First-principles data

| Formula | Space group | Method | Result |
|---|---|---|---|
| C$_{16}$H$_{17}$NO$_4$ | P2$_1$ | r2SCAN+rVV10 | ΔE$_f$ -0.24 eV/atom |
| Ta$_3$GeN | Cmcm | r2SCAN | compression modulus 249 GPa |